{"compound": "Rh3 Sn4", "space_group": "R-3m", "system": "(10-11) surface plane, 3.5 Å slab", "method": "r2SCAN", "work function [eV]": 4.5}
{"compound": "Ag1 Pd8 Zn2", "space_group": "Immm", "system": "(010) surface plane, 10.3 Å slab", "method": "PBEsol", "work function [eV]": 5.0}
{"compound": "As4 Cu1 Pd1 Sr2", "system": "thin (110)-oriented layer, approximately 8 Å thick, indexed in the ordered unit cell, with Pt on the outermost Pd sites", "method": "PBEsol", "work function [eV]": 3.8}
{"compound": "O2 Ti5", "system": "thin (001)-oriented layer, thickness t ≈ 8 Å", "method": "rev-vdW-DF2", "work function [eV]": 3.0}
{"compound": "Ag3Cu2Al2", "space_group": "R3m", "system": "(11-20) surface, 7.0 Å film", "method": "r2SCAN", "work function [eV]": 4.3}
{"compound": "Ir1 Ni5 Zn4", "space_group": "P4/mmm", "system": "(110) surface plane, 7.4 Å slab", "method": "HSE06", "work function [eV]": 4.6}
{"compound": "Ag2 Ta3", "system": "thin (110)-oriented layer, approximately 7 Å thick, with Cu on the outermost Ag sites", "method": "HSE06", "work function [eV]": 4.5}
{"compound": "Al3 Cu4 Ir3", "space_group": "P2/m", "system": "(100) surface plane, 5.6 Å slab", "method": "vdW-DF-C09", "work function [eV]": 4.5}
{"compound": "Cu2 Mo1 Pt3", "space_group": "P4/mmm", "system": "(110) surface plane, 11.7 Å slab", "method": "r2SCAN+SOC", "work function [eV]": 5.0}
{"compound": "Bi1 Mg5", "space_group": "P-62m", "system": "(10-10) surface plane, 4.8 Å slab", "method": "PBEsol", "work function [eV]": 3.6}
{"compound": "Mn5 Mo1 V4", "space_group": "P4/mmm", "system": "(110) surface plane, 8.1 Å slab", "method": "HSE06", "work function [eV]": 4.9}
{"compound": "Al1 Ir1 Th1", "space_group": "P-62m", "system": "(10-10) surface plane, 6.2 Å slab", "method": "HSE06", "work function [eV]": 2.8}
{"compound": "hexagonal uranium sesquinitride", "system": "(10-11) surface plane, 8.3 Å slab", "method": "PBEsol", "work function [eV]": 3.1}
{"compound": "Er1 Ge2 Mn2", "space_group": "I4/mmm", "system": "(100) surface plane, 5.8 Å slab", "method": "r2SCAN", "remark": "doubtful: the cell isn't fully relaxed", "work function [eV]": 4.0}
{"compound": "Cr1 Ru1 Ta6", "space_group": "I4/mmm", "system": "(100) surface plane, 4.5 Å slab", "method": "r2SCAN", "work function [eV]": 4.6}
{"compound": "K1 Te2 Zr1", "space_group": "R3m", "system": "(11-20) surface plane, 6.1 Å slab", "method": "HSE06", "work function [eV]": 3.4}
{"compound": "Mn1 Ta1 Ti1", "space_group": "I4mm", "system": "(110) surface plane, 10.7 Å slab", "method": "HSE06", "work function [eV]": 4.5}
{"compound": "PtAgCu2", "space_group": "R-3m", "system": "(11-20) surface, 5.4 Å film", "method": "PBEsol", "work function [eV]": 4.7}
{"compound": "Heusler TiNi2Ga", "space_group": "Fm-3m", "system": "(110) surface, 4.1 Å film", "method": "PBEsol", "work function [eV]": 4.4}
{"compound": "CaRuGa2", "space_group": "Pnma", "system": "(010) surface, 10.2 Å film", "method": "HSE06", "work function [eV]": 3.9}
{"compound": "Mo1 Se4 Ta1", "space_group": "Pmma", "system": "2D form, 1L nanosheet", "method": "OFR2", "work function [eV]": 5.4}
{"compound": "1T-niobium ditelluride", "space_group": "P-3m1", "system": "2D form, 1L nanosheet", "method": "r2SCAN", "work function [eV]": 4.7}
{"compound": "PdF3 (palladium trifluoride)", "space_group": "P321", "system": "(10-10) surface plane, 15.6 Å slab", "method": "r2SCAN", "work function [eV]": 8.1}
{"compound": "Al1 Au3 Pd4", "space_group": "I4/mmm", "system": "(100) surface plane, 8.2 Å slab", "method": "HSE06", "remark": "doubtful", "work function [eV]": 4.9}